[ωB97M-V//ωB97X-D3(BJ)] gas-phase protolysis Rh(cod)Cp + HI → Rh(cod)I + CpH, cod: 1,5-cyclooctadiene: quantum tunnelling correction factor at 100 °C from the Eckart model for the highest transition state = 1, quantum tunnelling correction factor at 200 °C from the Eckart model for the highest transition state = 1, quantum tunnelling correction factor at 300 °C from the Eckart model for the highest transition state = 1, quantum tunnelling correction factor at 400 °C from the Eckart model for the highest transition state = 1
[DFT (PBEsol)] otherwise hydrogen-saturated 2×1 silicon (001) surface, band of the rock of SiH3 bonded to Ge (2 modes per cell) at the reacting site after the step SiH4(g) → SiH3* + H* (at the two atoms of one dimer (bare Si and bare Ge)), simulation cell of 2.4 nm² (remark: the product may have lower forms): intensity-weighted centroid of the harmonic frequencies = 479 cm^-1
[PBE0-D3(BJ)] gaseous Sn(OiPr)2: dipole moment μ = 1.75 D, E_HOMO = -7.19 eV, calculated HOMO–LUMO gap = 5.26 eV, zero-point vibrational correction = 512.3 kJ mol⁻¹, absolute entropy at 298 K (standard state) = 477 J/(mol K), strongest IR band position (harmonic) = 1151 cm^-1
[HISS] Si dangling bond backed by two Si and one Ge near the SiO2/Si0.75Ge0.25(110) interface, with the Si0.75Ge0.25 strained to Si, located in Si0.75Ge0.25, interface 2 at a distance of 0.9 Å (remark: one site in one model; one charge is only metastable; the same calculation in HSE06 failed its lab check on Si and SiC): 0/-1 trap level above the Si0.75Ge0.25 valence band edge = 1.21 eV
[r2SCAN+rVV10 on rescaled rev-vdW-DF2 geometries] outward diffusion of H at the Si-terminated NiSi2(111) surface, 2.0 H atoms/nm², from its most stable site 2.58 to 5.16 Å deep to that up to 2.58 Å deep (remark: not checked against measurements): overall activation barrier Ea (not ZPE-corrected) = 0.27 eV
[transition-state theory on r2SCAN+rVV10] amorphous Si3N4 with 4.3 NH2 and 4.3 NH per nm², reaction N-H* + MoO2Cl2 → N-MoO2Cl* + HCl at a full inhibitor layer of phenol (bound by phenol → C6H5O* + H*; 1.7 per nm²), 1.16 nm² cell, gas at 10 Pa (remark: not checked against measurements; its edge-sharing tetrahedra may be unusually reactive; one patch of a glass that a learned potential made; the slab has a lower form; with estimated vibrations): log10 of net reaction events per site per second at 250 °C, disregarding competing reactions = 0.8, log10 of net reaction events per site per second at 400 °C, disregarding competing reactions = 0.7, log10 of net reaction events per site per second at 550 °C, disregarding competing reactions = 0.6
[HISS] chlorine substituting for oxygen in amorphous indium zinc oxide with In:Zn = 5:1, parent site O, CN = 3: Zn 1.90 Å, In 2.09 Å, In 2.22 Å, Fermi level: CBM, references: ½Cl2, ½O2 (remark: a learned potential made the glass; not checked against measurements; one site in one model): ΔEf (charge +1) = 1.10 eV
[PBE0-D3(BJ)] gas-phase reaction MoEt6 → MoEt5 + Et: bond dissociation enthalpy at 298 K = 65.1 kJ mol⁻¹, molar reaction entropy Δ_rS_m at 298 K and 1 bar = 222 J/(mol K)
[r2SCAN + spin-orbit coupling] B20 AuBe, r²SCAN geometry: ballistic-limit conductance per cross-sectional area, current crossing the (001) plane = 0.494 ×10¹⁵ S/m², ballistic-limit conductance per cross-sectional area, current crossing the (110) plane = 0.499 ×10¹⁵ S/m², ballistic-limit conductance per cross-sectional area, current crossing the (111) plane = 0.504 ×10¹⁵ S/m²
[ωB97M-V//ωB97X-D3(BJ)] the gas-phase dissociation RuHF⁻ → RuF⁻ + H (remark: not checked against measurements): energy of dissociation at 0 K = 3.39 eV
[ωB97M-V//ωB97X-D3(BJ)] gas-phase dissociative ionization e⁻ + As(tBu)Cl2 → As(tBu)Cl + Cl⁺ + 2 e⁻ (remark: not checked against measurements): 0 K thermochemical limit for the reaction = 16.35 eV
[harmonic transition-state theory on RPBE//rev-vdW-DF2] scission of surface-bound CHCC into surface-bound CH and C2 on the Co/Si termination of CoSi(100): log10(kf/s⁻¹) at 200 °C = -4.8, log10(kf/s⁻¹) at 300 °C = -1.7, log10(kf/s⁻¹) at 400 °C = 0.6, log10 of the reverse rate constant in s⁻¹ at 300 °C, per site at unit coverages = 2.8
[TASK on r2SCAN geometries] ZnO (P63mc) with Al on 2.08% of the Zn sites (8.8×10²⁰ cm⁻³), periodic array of neutral dopants, at the undoped r2SCAN lattice, no spin-orbit coupling (remark: the same calculation in HSE06 missed its lab check): calculated energy gap change of the dopant-free host with an equal number of excess electrons in a homogeneous neutralizing background = -0.045 eV, shift of the absorption edge to higher energy in the dopant-free host with the same number of extra electrons in jellium = 1.059 eV, m*_opt (undoped host + jellium, same electron concentration) = 0.431 m0, bare plasma frequency ωp of the dopant-free host with equally many electrons in jellium = 1.68 eV
[DFT (r2SCAN)] interstitial H in amorphous In-Ga oxide (In:Ga = 1:1), 180-atom sample no. 2, Fermi level at the conduction band minimum, against ½H2 (remark: a learned potential made the glass; not checked against measurements; the trap may ionise in a larger cell; includes a lasting rearrangement of the glass): most-stable-site formation energy (charge -1, OH plus two adjacent trapped electrons) = 0.78 eV
[PBE0-D3(BJ)] gaseous BMe2(SMe): dipole moment μ = 1.48 D, E_HOMO = -7.24 eV, calculated HOMO–LUMO gap = 6.97 eV, zero-point vibrational correction = 305.9 kJ mol⁻¹, absolute entropy at 298 K (standard state) = 361 J/(mol K), strongest IR band position (harmonic) = 1118 cm^-1
[DFT (PBEsol)] Hf3Cu4Si2 in P-62m, r2SCAN structure: resistivity–mean free path product for transport along a, constant-λ approximation = 27.8 ×10⁻¹⁶ Ω m², ρ₀λ product along c (constant mean free path approximation) = 27.6 ×10⁻¹⁶ Ω m², resistivity-mean free path product ρλ in the constant-λ approximation (from the orientationally averaged conductivity) = 27.7 ×10⁻¹⁶ Ω m²
[r2SCAN+rVV10 with HSE06 band edges] alpha-Sb2Te3, Al_Sb, chemical potentials referenced to the elemental phases (remark: an unsure finite-size correction; not checked against measurements): formation energy ΔEf with the Fermi level at the center of the bandgap = -0.64 eV, stable charge state q at midgap EF = 0.00 e
[DFT (r2SCAN)] 4H-SiC in P63mc, Al_Si, most stable geometry for each charge state (remark: not checked against measurements): relaxation volume ΔV_rel of the 0 charge state = 3.5 Å^3, dE_f/dε for biaxial strain in the (001) plane, tension positive, q = 0 = -60 meV/%, minimum ∂E_form/∂ε over orientations, uniaxial tension along [100] with lateral relaxation, charge state 0 = -70 meV/%, maximum ∂E_form/∂ε over orientations, uniaxial tension along [100] with lateral relaxation, charge state 0 = -1 meV/%
[PBE0-D3(BJ)//ωB97X-D3(BJ)] removal of one chlorine atom from an isolated MoOCl2 molecule to leave MoOCl (remark: not checked against measurements): bond dissociation energy (BDE) at 0 K = 4.38 eV
[HSE06+D3(BJ)//r2SCAN+rVV10] a 4-atom Sb cluster on α-cristobalite SiO2(101) with 4.9 F per nm², unreacted with the surface (remark: the same calculation in r2SCAN+rVV10 missed its lab check; the flat form isn't level): energy of the heaped or upright form less the flat-lying form = -1.67 eV
[DFT (r2SCAN)] m-HfO2, H_i–Vac_Hf, defect charge of -1 (remark: such values missed their lab check): ΔEB(O 1s) w.r.t. perfect bulk (initial-state approx., 1 atom, 3.0 Å from defect center) = -0.90 eV, initial-state O 1s ΔBE referenced to the defect-free host (1 atom, distance to defect center 3.3 Å, algebraic minimum over 2 nonequivalent sites at that distance) = -0.19 eV, O 1s BE shift vs. defect-free bulk in the initial-state approximation (single atom 3.3 Å from the defect centre, higher-valued of 2 environments at this distance) = -0.05 eV, ΔEB(O 1s) w.r.t. perfect bulk (initial-state approx., 1 atom, 3.4 Å from defect center) = -0.21 eV
[r2SCAN-D4//ωB97X-D3(BJ)] the gas-phase dissociation AlMe2(nBu) → AlMe(nBu) + CH3 (remark: not checked against measurements): bond dissociation energy (BDE) at 0 K = 3.26 eV
[r2SCAN-D4//ωB97X-D3(BJ)] intermediate species in the vapor-phase ligand exchange of MoF6 with TiCl4 producing MoClF5 and TiCl3F, singlet state, after bond formation but before bond cleavage (remark: not checked against measurements): ΔH(298 K) relative to separated reactants = 36.2 kJ mol⁻¹
[rev-vdW-DF2] CH3O adlayer on the Al/Rh-terminated RhAl(110) surface, A = 1.01 nm² (remark: the surface itself rearranges; at best metastable in rev-vdW-DF2; may be far too high, as forms that rebuild the surface were set aside): work function at a coverage of 12.9 per nm² = 3.75 eV, adsorbate Bader charge, averaged over the adlayer, at 12.9 adsorbates/nm² = -0.82 e
[DFT (r2SCAN)] Ga dangling bond (backed by three N) with added F near the interface of Al2O3 on Al0.25Ga0.75N(0001), 0.8 Å deep in Al0.25Ga0.75N, interface 1, Ga-face (0001) Al0.25Ga0.75N/Al2O3 (remark: one site in one model; the site was built around H, so may be tight; a lower structure may be missing; the passivant also bonds to other atoms; not checked against measurements): binding energy (positive if bound) relative to interstitial F 5.1 Å into the Al0.25Ga0.75N (Fermi level at the VBM of Al0.25Ga0.75N) = 2.01 eV, binding energy (positive if bound) relative to interstitial F 5.1 Å into the Al0.25Ga0.75N (Fermi level at mid-gap of Al0.25Ga0.75N) = 3.69 eV, binding energy (positive if bound) relative to interstitial F 5.1 Å into the Al0.25Ga0.75N (Fermi level at the CBM of Al0.25Ga0.75N) = 3.03 eV
[r2SCAN ΔSCF] InGaZnO4 in P2/m, Ta_Ga, Ga and Zn ordered in rows, charge +2, atom: Zn with 4 O at 1.92 to 2.07 Å, 3.3 Å from the defect (remark: such values missed their lab check, which had only other elements): Zn 2p core-electron binding energy shift (ΔCEBE) relative to the pristine lattice = 0.93 eV, initial-state component of the zinc 2p XPS chemical shift, referenced to the defect-free host = 0.96 eV, core-hole screening component of the zinc 2p XPS chemical shift vs. the defect-free crystal = -0.03 eV
[ωB97M-V//r2SCAN+rVV10] adsorbed WCl6 on clean anatase-TiO2(101), coverage 0.86 per nm², reacted: split into WCl5 (on O and Ti) and Cl (on Ti), 1 W-Cl bond opened (remark: not checked against measurements; other products may be lower): reactive adsorption energy from the gas (negative if exothermic) = -2.03 eV
[RPBE ΔSCF on r2SCAN+rVV10 geometries] bare Ru(0001), Si atom (in C6H14NSi; bonded to N, and to 3 Ru of the surface) of reacted SiH3(NiPr2) (split into C6H14NSi (on Ru) and 3 × H (on Ru)), coverage 0.99 per nm² (remark: not checked against measurements; other products may be lower): Si 2p3/2 core-level shift with respect to gaseous SiH3(NiPr2) (its Si bound to 3 H and N) after addition of the adsorbate-free surface work function = -2.30 eV
[HSE06 on r2SCAN+rVV10 geometries] Ab Bc-stacked BN bilayer at 0° twist, biaxially strained by +1%, stacking written from the bottom layer up, anion sites capitalized (remark: not checked against measurements): ⟨φ⟩_top − ⟨φ⟩_bottom (layer averages of the electrostatic potential at the atoms) = 112.0 mV
[B2GP-PLYP-D3(BJ)//ωB97X-D3(BJ)] gas-phase dissociative electron attachment e⁻ + GeCl(NMe2) → GeCl⁻ + NMe2 (remark: not checked against measurements): 0 K thermochemical limit for the reaction = 2.17 eV
[PBEsol on r2SCAN+rVV10 geometries] Ti_Zn at the 180° (21-30) domain wall in wurtzite ZnO, IDB*-type boundary kinked every 2½ cells, advancing by displacement of its kinks, defect in the +2 charge state, 89 Å² of wall per defect (remark: not checked against measurements): domain-wall motion barrier without the defect, for the same wall area = 0.482 eV
[DFT (PBEsol)] Ir in Fm-3m, constant hydrostatic P = 8 GPa, tension ∥ [100], other σij relaxed, σ and ε referenced to the state under P alone (remark: not checked against measurements; in r2SCAN an instability sets in before the peak): ideal tensile strength σ_ideal at the first Cauchy stress maximum = 59.0 GPa, ε_eng at peak tensile stress = 27.5 %